{"formula": "Ti3Co2Cu", "sg": "P4/mmm", "xc": "optB86b-vdW", "density of states N(E) averaged over approximately EF ± 0.2 eV [states/eV per atom]": 1.204, "largest on-site spin moment [Bohr magnetons]": 0.000}
{"formula": "Po", "sg": "Pm-3m", "xc": "r²SCAN", "density of states N(E) averaged over approximately EF ± 0.2 eV [states/eV per atom]": 0.557, "avg. Fermi velocity vF [10⁵ m/s]": 16.96}
{"formula": "AuAsTe(001) surface", "sg": "P-1", "case": "12.1 Å thick", "xc": "rev-vdW-DF2", "density of states N(E) averaged over approximately EF ± 0.2 eV [states/eV per atom]": 0.399}
{"formula": "PtAg3Zn4(110) surface", "sg": "P4/mmm", "case": "4.1 Å thick", "xc": "GGA-PBEsol", "remark": "doubtful", "density of states N(E) averaged over approximately EF ± 0.2 eV [states/eV per atom]": 0.390}
{"formula": "Zr2Ni7(001) surface", "sg": "C2/m", "case": "6.0 Å thick", "xc": "GGA-PBEsol", "density of states N(E) averaged over approximately EF ± 0.2 eV [states/eV per atom]": 1.476}
{"formula": "La2RhPdGe4(110) surface", "sg": "Amm2", "case": "6.2 Å thick", "xc": "HSE", "density of states N(E) averaged over approximately EF ± 0.2 eV [states/eV per atom]": 0.330}
{"formula": "Co2Pt2Ni3", "sg": "C2/m", "case": "(100) surface, 4.0 Å film", "xc": "HSE", "density of states N(E) averaged over approximately EF ± 0.2 eV [states/eV per atom]": 0.274, "spin polarization ratio near the Fermi energy [%]": -23.05}
{"formula": "CaIr2SiGe(100) surface", "sg": "P4/nmm", "case": "8.3 Å thick", "xc": "HSE", "density of states N(E) averaged over approximately EF ± 0.2 eV [states/eV per atom]": 0.262}
{"formula": "BaNiSb(001) surface", "sg": "P2_13", "case": "10.2 Å thick", "xc": "GGA-PBEsol", "density of states N(E) averaged over approximately EF ± 0.2 eV [states/eV per atom]": 0.651}
{"formula": "FeNiB2", "sg": "P21/m", "case": "(010) surface, 9.0 Å film", "xc": "r²SCAN", "density of states N(E) averaged over approximately EF ± 0.2 eV [states/eV per atom]": 0.473, "spin polarization ratio near the Fermi energy [%]": -8.69, "largest on-site spin moment [Bohr magnetons]": 2.168}
{"formula": "ZrTiMo2C4", "sg": "C2/m", "xc": "BEEF-vdW", "density of states N(E) averaged over approximately EF ± 0.2 eV [states/eV per atom]": 0.339}
{"formula": "TiPt4", "case": "film with its surfaces parallel to the (001) planes, film thickness ~14 Å, plane indexed on the ordered lattice, Au replacing the outermost Pt atoms", "xc": "OFR2", "density of states N(E) averaged over approximately EF ± 0.2 eV [states/eV per atom]": 0.788}
{"formula": "Sc4SbTe3(100) surface", "sg": "I4/mmm", "case": "11.6 Å thick", "xc": "LDA", "density of states N(E) averaged over approximately EF ± 0.2 eV [states/eV per atom]": 0.723}
{"formula": "MgSc4AgZn2", "sg": "R-3m", "case": "(11-20) surface, 4.8 Å film", "xc": "r²SCAN", "density of states N(E) averaged over approximately EF ± 0.2 eV [states/eV per atom]": 1.229}
{"formula": "NbTi2Te6", "sg": "C2/m", "case": "nanosheet, 1L nanosheet", "xc": "rev-vdW-DF2", "density of states N(E) averaged over approximately EF ± 0.2 eV [states/eV per atom]": 0.652}
{"formula": "TaTi2O6", "sg": "P42/mnm", "case": "(001) surface, 13.4 Å film", "xc": "r2SCAN+D3(BJ)-ATM", "density of states N(E) averaged over approximately EF ± 0.2 eV [states/eV per atom]": 0.239, "spin polarization ratio near the Fermi energy [%]": 81.16, "largest on-site spin moment [Bohr magnetons]": 0.504}
{"formula": "Ti2Si(100) surface", "sg": "I4/mcm", "case": "6.1 Å thick", "xc": "HSE12s", "density of states N(E) averaged over approximately EF ± 0.2 eV [states/eV per atom]": 0.559}
{"formula": "Zr4TaN4(001) surface", "sg": "I4/m", "case": "6.9 Å thick", "xc": "r2SCAN+SOC", "density of states N(E) averaged over approximately EF ± 0.2 eV [states/eV per atom]": 0.465}
{"formula": "Hf2CuSi4(001) surface", "sg": "Cmcm", "case": "9.1 Å thick", "xc": "LDA", "density of states N(E) averaged over approximately EF ± 0.2 eV [states/eV per atom]": 0.453}
{"formula": "Li2BaMg2Si2", "sg": "R-3m", "xc": "BLYP", "density of states N(E) averaged over approximately EF ± 0.2 eV [states/eV per atom]": 0.106}
{"formula": "Zr6AlO(11-20) surface", "sg": "R-3", "case": "4.2 Å thick", "xc": "r2SCAN+SOC", "density of states N(E) averaged over approximately EF ± 0.2 eV [states/eV per atom]": 1.129}
{"formula": "HfZrTa2Si2(100) surface", "sg": "I4mm", "case": "9.5 Å thick", "xc": "GGA-PBEsol", "density of states N(E) averaged over approximately EF ± 0.2 eV [states/eV per atom]": 0.871}
{"formula": "LaRuSi2(010) surface", "sg": "P2_1/m", "case": "4.1 Å thick", "xc": "rev-vdW-DF2", "remark": "doubtful", "density of states N(E) averaged over approximately EF ± 0.2 eV [states/eV per atom]": 0.608}
{"formula": "YCoGe2", "sg": "Cmcm", "xc": "optB86b-vdW", "density of states N(E) averaged over approximately EF ± 0.2 eV [states/eV per atom]": 0.489}
{"formula": "CrIr5(110) surface", "sg": "Amm2", "case": "3.4 Å thick", "xc": "GGA-PBEsol", "density of states N(E) averaged over approximately EF ± 0.2 eV [states/eV per atom]": 1.292, "spin polarization ratio near the Fermi energy [%]": 7.05, "largest on-site spin moment [Bohr magnetons]": 2.044}
{"formula": "Cu2Ni3Ge2", "sg": "R-3m", "case": "(10-11) surface, 10.1 Å film", "xc": "optPBE-vdW", "density of states N(E) averaged over approximately EF ± 0.2 eV [states/eV per atom]": 0.623}
{"formula": "Ti3VCN3", "sg": "R3m", "xc": "HSE", "density of states N(E) averaged over approximately EF ± 0.2 eV [states/eV per atom]": 0.316}
{"formula": "Ta2MoN3", "sg": "P-62m", "xc": "r²SCAN", "density of states N(E) averaged over approximately EF ± 0.2 eV [states/eV per atom]": 0.627}
{"formula": "Au3Ag2In", "sg": "Pmmn", "case": "(100) surface, 9.6 Å film", "xc": "r²SCAN", "density of states N(E) averaged over approximately EF ± 0.2 eV [states/eV per atom]": 0.314}
{"formula": "YWC2(110) surface", "sg": "Pnma", "case": "7.2 Å thick", "xc": "WC", "density of states N(E) averaged over approximately EF ± 0.2 eV [states/eV per atom]": 0.418}
{"formula": "WAg(100) surface", "sg": "Cmme", "case": "4.7 Å thick", "xc": "GGA-PBEsol", "density of states N(E) averaged over approximately EF ± 0.2 eV [states/eV per atom]": 0.644}
{"formula": "ordered Ag3In0.5Al0.5(11-20) surface", "sg": "R-3", "case": "3.8 Å thick", "xc": "HSEsol", "density of states N(E) averaged over approximately EF ± 0.2 eV [states/eV per atom]": 0.381}